Calculated properties

r²SCAN+rVV10 run on bare Si(100) slab with p(2×2) dimer buckling, surface Si atom (bonded to 3 Si, and to Ti of the adsorbate; 0.4 Å below the adsorbate-free surface's top heavy atom) beside intact adsorbed TiI4, areal coverage of 0.85 per square nanometer (remark: at best metastable, as a reacted form is lower) finished: shortest bond length Si-Si = 2.34 Å, longest bond length Si-Si = 2.45 Å, bond length Si-Ti (to the adsorbate) = 2.54 Å